Simulation summary

Crystal & Symmetry & System & Method & Mean density of states in a window of roughly ±0.4 eV centred on E_F [states/eV per atom] \\
\hline
LuScNAs & P2/m, no. 10 & 1:1 superlattice & OFR2 & 0.205 \\
Y2Pt2NiPdIn2 & P3m1, no. 156 & 1:1 superlattice & r2SCAN & 0.546 \\